Computed values

r2SCAN meta-GGA predicts that the (010) AlHf3O surface (Cmcm, No. 63) (remark: on (010), next to Hf) has a NH3 dissociation barrier relative to the adsorbed molecule at the r2SCAN level of 0.69 eV, a r²SCAN co-adsorption energy of adjacent NH3 fragments of -2.94 eV and a TS energy for NH3 bond scission calculated with the r2SCAN meta-GGA of -0.544 eV.
r2SCAN meta-GGA predicts that the (10-1) surface of CuNbTe2 (P21/m) (remark: on (10−1), N next to Nb, H to Nb and Te) has a NH3 dissociation barrier relative to the adsorbed molecule at the r2SCAN level of 2.24 eV, a kinetic barrier to dissociative adsorption of NH3 gas with the r2SCAN meta-GGA of 1.34 eV, a r²SCAN co-adsorption energy of adjacent NH3 fragments of 1.06 eV and a TS energy for NH3 bond scission calculated with the r2SCAN meta-GGA of 1.344 eV.
r2SCAN meta-GGA predicts that the (210) MnNbP surface (Pnma, No. 62) (remark: on (210), N next to Mn and Nb, H to Mn) has a NH3 dissociation barrier relative to the adsorbed molecule at the r2SCAN level of 1.22 eV, a kinetic barrier to dissociative adsorption of NH3 gas with the r2SCAN meta-GGA of 0.04 eV and a TS energy for NH3 bond scission calculated with the r2SCAN meta-GGA of 0.042 eV.
r2SCAN meta-GGA gives the (01-12) Ti8C5 surface (R-3m, No. 166) (remark: on the Ti2C side of (01−12), next to Ti) a NH3 dissociation barrier relative to the adsorbed molecule at the r2SCAN level of 0.50 eV, a r²SCAN co-adsorption energy of adjacent NH3 fragments of -2.85 eV and a TS energy for NH3 bond scission calculated with the r2SCAN meta-GGA of -0.457 eV.
r2SCAN meta-GGA predicts that the (001) Ce2BaO4 surface (Pnma, No. 62) (remark: on (001), N next to Ba, H to Ba and O) has a NH3 dissociation barrier relative to the adsorbed molecule at the r2SCAN level of 0.52 eV and a TS energy for NH3 bond scission calculated with the r2SCAN meta-GGA of -0.267 eV.
r2SCAN meta-GGA gives the (11-20) Co2Fe5 surface (R-3m, No. 166) (remark: on (11−20), next to Fe) a NH3 dissociation barrier relative to the adsorbed molecule at the r2SCAN level of 0.98 eV, a kinetic barrier to dissociative adsorption of NH3 gas with the r2SCAN meta-GGA of 0.16 eV, a r²SCAN co-adsorption energy of adjacent NH3 fragments of -1.23 eV and a TS energy for NH3 bond scission calculated with the r2SCAN meta-GGA of 0.157 eV.
r2SCAN meta-GGA predicts that the (0001) Ba4O3 surface (R-3m, No. 166) (remark: on (0001), next to Ba) has a NH3 dissociation barrier relative to the adsorbed molecule at the r2SCAN level of 0.66 eV, a r²SCAN co-adsorption energy of adjacent NH3 fragments of -2.29 eV and a TS energy for NH3 bond scission calculated with the r2SCAN meta-GGA of -0.154 eV.
r2SCAN meta-GGA predicts that the (10-11) surface of Sr3FeN3 (P63/m) (remark: on (10−11), N next to Sr, H to N and Sr) has a NH3 dissociation barrier relative to the adsorbed molecule at the r2SCAN level of 0.03 eV and a TS energy for NH3 bond scission calculated with the r2SCAN meta-GGA of -0.71 eV.
r2SCAN meta-GGA predicts that the (100) Ga3Ni2Pr surface (Cmcm, No. 63) (remark: on the PrGa side of (100), N next to Pr, H to Ga and Pr) has a NH3 dissociation barrier relative to the adsorbed molecule at the r2SCAN level of 0.75 eV, a r²SCAN co-adsorption energy of adjacent NH3 fragments of -1.41 eV and a TS energy for NH3 bond scission calculated with the r2SCAN meta-GGA of -0.103 eV.
r2SCAN meta-GGA gives the (10-14) Ga5Ba6N surface (R-3c, No. 167) (remark: on (10−14), N next to Ba, H to Ba and Ga) a NH3 dissociation barrier relative to the adsorbed molecule at the r2SCAN level of 0.65 eV, a r²SCAN co-adsorption energy of adjacent NH3 fragments of -1.34 eV and a TS energy for NH3 bond scission calculated with the r2SCAN meta-GGA of -0.008 eV.
r2SCAN meta-GGA predicts that the (110) InMoZr2 surface (P4/mmm, No. 123) (remark: on (110), N next to Mo and Zr, H to Zr) has a NH3 dissociation barrier relative to the adsorbed molecule at the r2SCAN level of 0.55 eV and a TS energy for NH3 bond scission calculated with the r2SCAN meta-GGA of -0.539 eV.
r2SCAN meta-GGA predicts that the (310) surface of Sc6As2S (C2/m) (remark: on (310), next to Sc) has a NH3 dissociation barrier relative to the adsorbed molecule at the r2SCAN level of 0.73 eV, a r²SCAN co-adsorption energy of adjacent NH3 fragments of -2.49 eV and a TS energy for NH3 bond scission calculated with the r2SCAN meta-GGA of -0.256 eV.